First-principles data

When the step MoCl4* + H* → MoCl3* + HCl* on Mo(321) with a preadsorbed H coverage of 10.8 nm⁻² (1.11 nm² cell) is calculated with r²SCAN+rVV10//rev-vdW-DF2 (remark: the same calculation in rev-vdW-DF2 missed its lab check on clean surfaces' barriers; the layer rearranges into a higher form than its reference, and a lower one may exist; only an estimate, as no saddle converged; the clean surface's value is doubtful), the change in transition-state energy from the clean surface, with both energies relative to the gas is 0.80 eV. We ran RPBE//rev-vdW-DF2 on the CO2* → CO* + O* step on an Rh(211) surface pre-dosed with 9.4 CO per nm² (1.07 nm² cell) (remark: it binds differently on the clean surface) and found that its change in transition-state energy from the clean surface, with both energies relative to the gas is 1.58 eV. When the reaction AlH3(N(CH3)3)* → AlH3* + N(CH3)3* on Ru(0001) precovered with 3.1 Me-amd per nm² (1.59 nm² cell, Me-amd: N,N'-dimethylacetamidinate) is calculated with rev-vdW-DF2 (remark: this method missed its lab check on clean surfaces' barriers; the barrier may be too high, as the path starts above the reactants' lowest state; the clean surface's cell may differ in width), the change in transition-state energy from the clean surface, with both energies relative to the gas is 1.27 eV. When the reaction SiH(CH3)3* → SiH(CH3)2* + CH3* on Ir(111) precovered with 2.5 Me-amd per nm² (1.61 nm² cell, Me-amd: N,N'-dimethylacetamidinate) is calculated with optB88-vdW//rev-vdW-DF2 (remark: the same calculation in rev-vdW-DF2 missed its lab check on clean surfaces' barriers; the clean surface's value is doubtful; the clean surface's cell may differ in width), the change in transition-state energy from the clean surface, with both energies relative to the gas is 0.73 eV. We ran RPBE//rev-vdW-DF2 on H loss from adsorbed CoH(PF3)4 to give Co(PF3)4* and H* on the Co/Si termination of CoSi(100) after preadsorption of 2.6 PF3/nm² (1.56 nm² cell) (remark: the clean surface's value is doubtful) and found that its change in transition-state energy from the clean surface, with both energies relative to the gas is 0.74 eV. We ran rev-vdW-DF2 on the reaction WF6* → WF5* + F* on Si-terminated tetragonal WSi2(112) precovered with 7.2 H per nm² (1.24 nm² cell) (remark: this method missed its lab check on clean surfaces' barriers; the layer rearranges into a higher form than its reference, and a lower one may exist; only an estimate, as no saddle converged; the clean surface's value is doubtful; it binds differently on the clean surface) and found that its change in transition-state energy from the clean surface, with both energies relative to the gas is 0.64 eV. When the dissociation of adsorbed NbI5 into adsorbed NbI4 and adsorbed I on the Si-terminated (10-12) surface of NbSi2 precovered with 5.2 I per nm² (1.53 nm² cell) is calculated with r²SCAN+rVV10//rev-vdW-DF2 (remark: the same calculation in rev-vdW-DF2 missed its lab check on clean surfaces' barriers; only an estimate, as no saddle converged; it binds differently on the clean surface), the change in transition-state energy from the clean surface, with both energies relative to the gas is 2.35 eV. We ran RPBE//rev-vdW-DF2 on the reaction EtCpH* → (EtCp)* + H* on Ni/Si-terminated NiSi(111) precovered with 1.9 (EtCp) per nm² (1.54 nm² cell, EtCpH: 1-ethylcyclopentadiene) (remark: the clean surface's cell may differ in width) and found that its change in transition-state energy from the clean surface, with both energies relative to the gas is 0.45 eV. We ran optB88-vdW//rev-vdW-DF2 on the cleavage of adsorbed SiHCl3 to adsorbed SiCl3 plus adsorbed H on Ru/Si-terminated CsCl-type RuSi(110) precovered to 16.5 Ru per nm² (0.97 nm² cell) (remark: the same calculation in rev-vdW-DF2 missed its lab check on clean surfaces' barriers; the program warned about an electronic state; the clean surface's value is doubtful; the saddle is mainly another motion than the bond's breaking) and found that its change in transition-state energy from the clean surface, with both energies relative to the gas is -0.20 eV. We ran r²SCAN+rVV10//rev-vdW-DF2 on the reaction MoH2Cp2* → MoH2(Cp)* + (Cp)* on Si-terminated tetragonal MoSi2(112) precovered with 7.3 H per nm² (1.65 nm² cell) (remark: the same calculation in rev-vdW-DF2 missed its lab check on clean surfaces' barriers; the surface itself rearranges; the layer rearranges into a higher form than its reference, and a lower one may exist; DFT didn't follow the whole path; the clean surface's value is doubtful) and found that its change in transition-state energy from the clean surface, with both energies relative to the gas is 0.91 eV. When the reaction Sc(Me-amd)3* → Sc(CH3NC(CH3)NCH2)(Me-amd)2* + H* on Al/Sc-terminated Al3Sc(111) precovered with 2.0 Me-amd per nm² (2.03 nm² cell, Me-amd: N,N'-dimethylacetamidinate) is calculated with r²SCAN+rVV10//rev-vdW-DF2 (remark: the same calculation in rev-vdW-DF2 missed its lab check on clean surfaces' barriers; the layer rearranges into a higher form than its reference, and a lower one may exist; it binds differently on the clean surface), the change in transition-state energy from the clean surface, with both energies relative to the gas is 2.06 eV. We ran r²SCAN+rVV10//rev-vdW-DF2 on the reaction AlH3(N(CH3)3)* → AlH3* + N(CH3)3* on Al-terminated Al3Ti(110) precovered with 6.4 I per nm² (1.4 nm² cell) (remark: the same calculation in rev-vdW-DF2 missed its lab check on clean surfaces' barriers; the layer has a lower arrangement that the search missed; only an estimate, as no saddle converged; it binds differently on the clean surface) and found that its change in transition-state energy from the clean surface, with both energies relative to the gas is 0.66 eV. When the reaction H2* + Cl* → HCl* + H* on Ni-terminated δ-Ni2Si(100) (axes b < a < c) precovered with 5.7 Cl per nm² (1.05 nm² cell) is calculated with r²SCAN+rVV10//rev-vdW-DF2 (remark: the same calculation in rev-vdW-DF2 missed its lab check on clean surfaces' barriers; the clean surface's value is doubtful), the change in transition-state energy from the clean surface, with both energies relative to the gas is 0.24 eV. When the reaction Cu(P(CH3)3)(acac)* → Cu(P(CH3)3)* + acac* on Al-terminated θ-CuAl2(001) precovered with 21.9 Cu per nm² (1.83 nm² cell, acac: acetylacetonate) is calculated with optB88-vdW//rev-vdW-DF2 (remark: the same calculation in rev-vdW-DF2 missed its lab check on clean surfaces' barriers; the saddle has no imaginary mode on a rigid slab; the surface itself rearranges; counts from the reactant's rearranged layer; the layer is metastable; the clean surface's value is doubtful), the change in transition-state energy from the clean surface, with both energies relative to the gas is 1.24 eV. When Si2H6(ads) → SiH3SiH2(ads) + H(ads) on Mo3Si(110) (Si termination, Si precoverage 8.9 nm⁻²) (1.35 nm² cell) is calculated with RPBE//rev-vdW-DF2 (remark: it binds differently on the clean surface), the change in transition-state energy from the clean surface, with both energies relative to the gas is 1.33 eV. We ran optB88-vdW//rev-vdW-DF2 on the reaction Si2H6* → 2 SiH3* on Si-terminated IrSi(011) (axes b < a < c) precovered with 5.1 F per nm² (1.57 nm² cell) (remark: the same calculation in rev-vdW-DF2 missed its lab check on clean surfaces' barriers; only an estimate, as no saddle converged; the clean surface's value is doubtful; further bonds break past the saddle) and found that its change in transition-state energy from the clean surface, with both energies relative to the gas is -0.43 eV. We ran RPBE//rev-vdW-DF2 on the reaction Si3H8* → SiH3SiH2* + SiH3* on Si-terminated CoSi2(111) precovered with 2.7 Me-amd per nm² (1.49 nm² cell, Me-amd: N,N'-dimethylacetamidinate) (remark: the layer has a lower arrangement that the search missed; the barrier may be too high, as the path starts above the reactants' lowest state; the layer rearranges into a higher form than its reference, and a lower one may exist; the clean surface's cell may differ in width) and found that its change in transition-state energy from the clean surface, with both energies relative to the gas is 1.24 eV. We ran optB88-vdW//rev-vdW-DF2 on the reaction Ti(N(CH3)2)3(Cp)* → Ti(N(CH3)2)3* + (Cp)* on Si-terminated C54-TiSi2(111) precovered with 4.4 I per nm² (1.82 nm² cell) (remark: the same calculation in rev-vdW-DF2 missed its lab check on clean surfaces' barriers; the layer rearranges into a higher form than its reference, and a lower one may exist; only an estimate, as no saddle converged; it binds differently on the clean surface) and found that its change in transition-state energy from the clean surface, with both energies relative to the gas is 0.78 eV. When the reaction Ni(iPr-dad)2* → Ni(CH3CH(CH3)NCHCHNC(CH3)CH3)(iPr-dad)* + H* on Al/Ni-terminated NiAl(110) precovered with 0.6 iPr-dad per nm² (1.64 nm² cell, iPr-dad: 1,4-diisopropyl-1,4-diazabutadiene) is calculated with RPBE//rev-vdW-DF2, the change in transition-state energy from the clean surface, with both energies relative to the gas is 0.67 eV. We ran r²SCAN+rVV10//rev-vdW-DF2 on Al(C2H5)3* → Al(C2H5)2* + C2H5* on Br-precovered, Al-terminated Al3Ta(110) (5.7 Br/nm²) (1.4 nm² cell) (remark: the same calculation in rev-vdW-DF2 missed its lab check on clean surfaces' barriers; the barrier may be far too high, as the path may not begin at the reactant's lowest pose; the layer rearranges into a higher form than its reference, and a lower one may exist; only an estimate, as no saddle converged; it binds differently on the clean surface; the clean surface's value is doubtful) and found that its change in transition-state energy from the clean surface, with both energies relative to the gas is 0.70 eV. We ran RPBE//rev-vdW-DF2 on the reaction H2* → 2 H* on Si-terminated TaSi2(10-12) precovered with 15.7 H per nm² (1.53 nm² cell) (remark: the layer has a lower arrangement that the search missed; the surface itself rearranges; counts from the reactant's rearranged layer; the search may have missed a lower arrangement of the layer; DFT didn't follow the whole path; the clean surface's value is doubtful) and found that its change in transition-state energy from the clean surface, with both energies relative to the gas is 0.48 eV. We ran r²SCAN+rVV10//rev-vdW-DF2 on the reaction H2* → 2 H* on Al/Co-terminated CoAl(110) precovered with 7.7 CH3 per nm² (0.91 nm² cell) (remark: the same calculation in rev-vdW-DF2 missed its lab check on clean surfaces' barriers; the slab's lower magnetic state isn't used; the clean surface's value is doubtful; it binds differently on the clean surface) and found that its change in transition-state energy from the clean surface, with both energies relative to the gas is 1.11 eV.